Task: estimate the DFT-r2SCAN result for the recoil ejection of CuBr from the surface of initially clean Cu(111) surface with Br at a coverage of 4.6 × 10¹⁴ cm⁻² (kick along the outward normal to the group CuBr as a whole with ligands that it shared with its neighbours, which has 9 Cu-Cu and 2 Br-Cu bonds to the surface and whose Cu lies 2.02 Å below the highest atom, 0.66 nm² cell at 0 K).
Answer: mean Cu-Cu bond length between it and the surface before the kick 2.52 Å, mean length of its Br-Cu bonds to the surface before the kick 2.51 Å, Cu-Br bond distance internal to the group, pre-kick 2.50 Å, total Bader charge of the group before recoil -0.32 e, pre-recoil Bader charge Q_B of the Cu that receives the kick 0.10 e and mean Bader charge on the bonded Cu neighbors before the kick 0.06 e